Computed values

ωB97M-V//r2SCAN+rVV10 run on β-Si3N4(0001) surface with OH and NH densities of 6.0 and 6.0 nm⁻², respectively, reaction O-H* + HfI4 → O-HfI3* + HI, supercell area of 1.50 nm² (remark: not checked against measurements; the slab has a lower form) finished: ΔE, separated reactants → adsorbed products = -0.99 eV, reaction energy from the separated reactants to the separated products = -0.54 eV, energy cost of desorbing the volatile by-product = 0.45 eV
rev-vdW-DF2 run on NHNH_ads on ruthenium (10-11) finished: ΔZPE of adsorption = 0.09 eV, net atoms-in-molecules (AIM) charge of the adsorbate = -0.60 e, adsorbate-induced work function change, one adsorbate per 0.93 nm² = -0.78 eV, highest harmonic wavenumber of the adsorbate = 3347 cm-1
r2SCAN-D4//ωB97X-D3(BJ) run on gas-phase dissociation AsMe2(SMe) → AsMe(SMe) + CH3 (remark: not checked against measurements) finished: bond dissociation energy at 0 K = 2.31 eV
r2SCAN+rVV10 run on clean TiSi2(001) with the C54 structure, tricarbonyl(trimethylenemethane)ruthenium adsorbed on a full inhibitor layer of (dimethylamino)trimethylsilane (bound by SiMe3(NMe2) → SiC3H9* + C2H6N*; 1.3 per nm²), less one molecule per cell,, supercell area of 1.57 nm² (remark: not checked against measurements; the adsorbed molecule has taken so much charge that it has all but reacted; the slab has a lower form) finished: energy of molecular adsorption, with negative values meaning bound = -3.18 eV
transition-state theory on r2SCAN+rVV10 run on TiN(111), with a full layer of O in the places of the next N, and H on one O in three, aniline adsorbed, 0.93 nm² cell (remark: not checked against measurements) finished: Arrhenius E_des for intact molecular desorption at 250 °C = 0.81 eV, log10 A (s⁻¹), molecular desorption, 250 °C = 17.3, log10 of the rate coefficient for molecular desorption in s⁻¹ at 150 °C = 7.6, log10 of the rate coefficient for molecular desorption in s⁻¹ at 250 °C = 9.5, log10 of the rate coefficient for molecular desorption in s⁻¹ at 350 °C = 10.7, log10 of the rate coefficient for molecular desorption in s⁻¹ at 450 °C = 11.6
DD-PBE0 run on H at an interstitial site in amorphous In-Ga-Zn oxide (In:Ga:Zn = 2:1:2 at. ratio), 161-atom cell, configuration 3, Fermi energy at the conduction band edge, ½H2 reference (remark: a learned potential made the glass; not checked against measurements) finished: E_f at the most stable site (q = +1) = -0.79 eV, lowest formation energy over sites at charge -1, considering only hydride configurations at -1 = 0.64 eV, defect formation energy at the lowest-energy site (q = -1, OH beside two trapped electrons) = 0.05 eV
LDA run on Hf0.5Zr0.5O2 (polar orthorhombic Pca2₁) doped with Mg on 3.12% of the cation sublattice and charge-balanced by vacancies on 1.56% of O sites, in-plane lattice fixed to the polar phase's (111) plane at -3% biaxial strain, most stable orientation of this phase, one Zr16Hf15MgO63 special quasirandom structure (remark: not checked against measurements) finished: calculated VBM–CBM gap (counting any defect levels) = 3.69 eV
HSE06 run on InGaZnO4 (IGZO) (space group P2/m, #10), N_O–Li_Zn, Ga and Zn ordered in rows, charge +3, spin 1/2, on the O site with 2 Ga and 2 Zn at a mean 1.99 Å, about C1 symmetry, nucleus: O with 1 N at 1.38 Å and 2 Ga at 2.00 to 2.11 Å, 1.38 Å from the atom with the most spin finished: l = 1 component of the spin population in the atom's PAW sphere = 0.075 electrons
r2SCAN+rVV10 run on atomic Cl adsorbed on GaAs(100)-(2×2), ending in As-S pairs, θ = 0.78 nm⁻² finished: net QTAIM charge of the adsorbate = -0.50 e, vacuum energy level shift on adsorption = 0.18 eV, magnitude of the net Hirshfeld spin moment on the adsorbate = 0.11 μ_B
r2SCAN run on monoclinic hafnium oxide (space group P21/c, #14), Sn_Hf–N_O, charge +4, at a 3-fold site of O, C1 symmetry, local vibrational mode: the highest of 2 finished: KE(defect N)/KE(mode) = 0.58, modal KE fraction (O neighbour, 1.35 Å from defect N) = 0.29, modal KE fraction (O neighbour, 1.38 Å from defect N) = 0.12
PBE0-D3(BJ)//ωB97X-D3(BJ) run on SnCl4 + HI → SnCl3I + HCl (gas-phase protonolysis) (remark: the same calculation in ωB97M-V missed its lab check on activation energies) finished: activation enthalpy at 298 K relative to the separated reactants on the singlet surface = 53.8 kJ/mol
B2GP-PLYP-D3(BJ)//ωB97X-D3(BJ) run on gas-phase dissociative electron attachment e⁻ + Ru(allyl)(CO)3 → Ru(allyl)(CO)2⁻ + CO (remark: not checked against measurements) finished: thermochemical onset at 0 K = -0.88 eV
RPBE run on the Σ13 (510)[001] symmetric tilt grain boundary in CsCl-type RhAl (remark: not checked against measurements) finished: work of separation of the interface = 3.13 J m⁻²
RPBE//rev-vdW-DF2 run on surface reaction Al(N(CH3)2)2(Me-amd)(ads) → Al(N(CH3)2)2(ads) + Me-amd(ads) on IrAl(110) with Al/Ir termination, Me-amd: N,N'-dimethylacetamidinate finished: activation energy from the adsorbed reactant = 0.63 eV, ETS − E(gas-phase reactant) = 0.20 eV
transition-state theory on rev-vdW-DF2//r2SCAN+rVV10 run on hydroxylated anatase TiO2(001) (4.7 terminal OH nm⁻²), reaction O-TiCl3* + H2O → O-TiCl2(OH)* + HCl (co-reactant's ligand exchange; following O-H* + TiCl4 → O-TiCl3* + HCl; the grafted Ti is bonded to one O and one OH of the surface), surface supercell of 1.28 nm² (remark: r2SCAN+rVV10 missed its lab check on barriers; a higher saddle may lie on the way; the barrier may be largely the molecule's release from another site) finished: log10(k/s⁻¹) from the adsorbed state at 300 °C = 5.5, log10(k/s⁻¹) from the adsorbed state at 400 °C = 6.5
harmonic transition-state theory on r2SCAN+rVV10//rev-vdW-DF2 run on CH2NC* → CH2* + CN* over the Si-terminated (011) facet of IrSi (b < a < c) (remark: the same calculation in rev-vdW-DF2 missed its lab check on barriers) finished: log10 of the rate constant of the forward reaction in s⁻¹ at 200 °C = -0.2, log10 of the rate constant of the forward reaction in s⁻¹ at 300 °C = 2.5, log10 of the rate constant of the forward reaction in s⁻¹ at 400 °C = 4.3, log₁₀(k_−1/s⁻¹), reverse step, per site with θ = 1 for each reacting adsorbate, T = 300 °C = 2.3
HSE06 on r2SCAN geometries run on amorphous indium gallium zinc oxide with an atomic ratio of In:Ga:Zn = 3:1:2, In atom (bonded to 5 O at 2.02 to 2.30 Å), defect-free, melt-quenched sample 1 (remark: such values missed their lab check, which had only other elements; a learned potential made the glass) finished: ¹¹⁵In C_Q = -268 MHz
r2SCAN+rVV10 run on W(110) with 3.5×10¹⁴ Br/cm² on its terrace, etch step *WBr + *Br → WBr2(g) (the W is an adatom, and takes Br from the terrace), cell area 1.13 nm² (remark: not checked against measurements; a higher saddle may lie on the way) finished: forward activation energy = 0.50 eV, reverse barrier height referenced to the adsorbed products = 0.57 eV
r2SCAN run on missing O atom with N added, near the boundary of amorphous Al2O3 on amorphous InGa3Zn2O8, z = 0.3 Å into amorphous InGa3Zn2O8, with z = 0 at interface 1 (remark: one site in one model; the glass itself may hold the carrier; the same calculation in HSE06 missed its lab check) finished: Fermi level above the amorphous InGa3Zn2O8 VBM at which charge states 0 and -1 have equal formation energy = 1.59 eV
G0W0@r2SCAN + r2SCAN relaxation energies run on YAl3N4 (space group Cm, #8), Sb_Al center, ordered alloy, Wyckoff position 2a, coordinated by 4 N at an average distance of 1.96 Å (remark: the host's gap may be too narrow; not converged with the cell's size; not checked against measurements) finished: (0/2-) transition level above the valence band = 2.93 eV
ωB97X-D3(BJ) run on ligand-transfer intermediate in the gas-phase reaction Rh(CH2CHCH2)3 + BH3 → RhH(CH2CHCH2)2 + BH2CH2CHCH2, total spin 0, having both the existing and the new bonds finished: boron–carbon distance for the bond that the reaction forms = 1.62 Å, Mayer bond order of the B–C bond formed in the reaction = 0.98
a collision-limit estimate on CCSD(T)//PBE0-D3(BJ) run on gas-phase reaction Ga(GeH3)Cl2 → GaCl2 + GeH3 (remark: not checked against measurements) finished: log10 k∞ (s⁻¹), upper bound, 200 °C = -13.7, log10 k∞ (s⁻¹), upper bound, 300 °C = -8.2, log10 k∞ (s⁻¹), upper bound, 400 °C = -4.4
CCSD(T)//PBE0-D3(BJ) run on gas-phase reaction InMe2(NEt2) → InMe2(NHEt) + C2H4 (remark: not checked against measurements) finished: ΔrH(298 K) = 72.2 kJ/mol
LDA on r2SCAN+rVV10 geometries run on a shorted capacitor of tetragonal (P4mm) BaTiO3 (001) between TiN(001) electrodes, 16 cation planes thick, ending in TiO2 below and BaO above, rock-salt TiN strained to fit the film, abrupt single-domain model, at the bottom electrode (remark: the same calculation in r2SCAN+rVV10 missed its lab check; the electrode is strained by up to 6.1%; carriers spilled into the film in r2SCAN+rVV10, so barriers and fields reflect a pinned band edge, not the interface; rough, as the potential in the film isn't linear; includes any change in the interface's bonding) finished: change in electron Schottky barrier height on polarization reversal (P away from minus toward the electrode) = 0.04 eV